{"formula": "Ta4C2AsP", "sg": "P-6m2, no. 187", "xc": "r2SCAN meta-GGA", "EFG Vzz (P) [×10²¹ V/m²]": -0.59, "asymmetry parameter of the electric field gradient at P": 0.00}
{"formula": "Sc2SbSe", "sg": "P-6m2, no. 187", "xc": "r2SCAN meta-GGA", "EFG Vzz (Sc) [×10²¹ V/m²]": -2.38, "asymmetry parameter of the electric field gradient at Sc": 0.00, "absolute value of the nuclear quadrupole coupling constant of scandium [MHz]": 12.7, "highest NQR transition frequency for Sc [MHz]": 2.72, "EFG Vzz (Sb) [×10²¹ V/m²]": 0.87, "asymmetry parameter of the electric field gradient at Sb": 0.00}
{"formula": "InNi3N", "sg": "Pm-3m, no. 221", "xc": "r2SCAN meta-GGA", "EFG Vzz (Ni) [×10²¹ V/m²]": 2.73, "asymmetry parameter of the electric field gradient at Ni": 0.00, "absolute value of the nuclear quadrupole coupling constant of nickel [MHz]": 10.7, "highest NQR transition frequency for Ni [MHz]": 5.34, "EFG Vzz (In) [×10²¹ V/m²]": 0.00, "EFG Vzz (N) [×10²¹ V/m²]": 0.00}
{"formula": "Rh2NbYSb2", "sg": "Pmn21, no. 31", "xc": "r2SCAN meta-GGA", "EFG Vzz (Y) [×10²¹ V/m²]": -1.97, "asymmetry parameter of the electric field gradient at Y": 0.52, "EFG Vzz (Nb) [×10²¹ V/m²]": 1.13, "asymmetry parameter of the electric field gradient at Nb": 0.47, "absolute value of the nuclear quadrupole coupling constant of niobium [MHz]": 8.72, "highest NQR transition frequency for Nb [MHz]": 1.43}
{"formula": "Co2NbSc", "sg": "P4/mmm, no. 123", "xc": "r2SCAN meta-GGA", "EFG Vzz (Sc) [×10²¹ V/m²]": -1.77, "asymmetry parameter of the electric field gradient at Sc": 0.00, "absolute value of the nuclear quadrupole coupling constant of scandium [MHz]": 9.41, "highest NQR transition frequency for Sc [MHz]": 2.02, "EFG Vzz (Nb) [×10²¹ V/m²]": 3.75, "asymmetry parameter of the electric field gradient at Nb": 0.00}
{"formula": "OsCsOBr4", "sg": "C2/m, no. 12", "xc": "r2SCAN+rVV10", "EFG Vzz (Cs) [×10²¹ V/m²]": 9.47, "asymmetry parameter of the electric field gradient at Cs": 0.87, "absolute value of the nuclear quadrupole coupling constant of cesium [MHz]": 0.786, "highest NQR transition frequency for Cs [MHz]": 0.155, "EFG Vzz (O) [×10²¹ V/m²]": 5.32, "asymmetry parameter of the electric field gradient at O": 0.14}
{"formula": "SnDy2S5", "sg": "Pbam, no. 55", "xc": "r2SCAN meta-GGA", "EFG Vzz (Sn) [×10²¹ V/m²]": 3.19, "asymmetry parameter of the electric field gradient at Sn": 0.64}
{"formula": "caesium chromium tribromide (CsCrBr3)", "sg": "C2/c, no. 15", "xc": "r2SCAN+U+rVV10", "EFG Vzz (Cs) [×10²¹ V/m²]": 4.06, "asymmetry parameter of the electric field gradient at Cs": 0.03, "absolute value of the nuclear quadrupole coupling constant of cesium [MHz]": 0.337, "highest NQR transition frequency for Cs [MHz]": 0.072, "EFG Vzz (Cr) [×10²¹ V/m²]": -7.31, "asymmetry parameter of the electric field gradient at Cr": 0.40}
{"formula": "La2SiO7C", "sg": "P-1, no. 2", "xc": "r2SCAN meta-GGA", "EFG Vzz (Si) [×10²¹ V/m²]": 1.58, "asymmetry parameter of the electric field gradient at Si": 0.87, "EFG Vzz (C) [×10²¹ V/m²]": 3.05, "asymmetry parameter of the electric field gradient at C": 0.10}
{"formula": "UGaBr5", "sg": "C2/c, no. 15", "xc": "r2SCAN+U", "EFG Vzz (Ga) [×10²¹ V/m²]": 1.92, "asymmetry parameter of the electric field gradient at Ga": 0.08, "absolute value of the nuclear quadrupole coupling constant of gallium [MHz]": 7.93, "highest NQR transition frequency for Ga [MHz]": 3.97}
{"formula": "MgH4C4O6", "sg": "C2/c", "xc": "r2SCAN meta-GGA", "EFG Vzz (Mg) [×10²¹ V/m²]": -0.34, "asymmetry parameter of the electric field gradient at Mg": 0.36, "absolute value of the nuclear quadrupole coupling constant of magnesium [MHz]": 1.61, "highest NQR transition frequency for Mg [MHz]": 0.472}
{"formula": "BeCdTe2", "sg": "Pna21, no. 33", "xc": "r2SCAN+rVV10", "EFG Vzz (Cd) [×10²¹ V/m²]": 1.44, "asymmetry parameter of the electric field gradient at Cd": 0.50, "EFG Vzz (Be) [×10²¹ V/m²]": 0.025, "asymmetry parameter of the electric field gradient at Be": 0.18, "absolute value of the nuclear quadrupole coupling constant of beryllium [MHz]": 0.033, "highest NQR transition frequency for Be [MHz]": 0.016}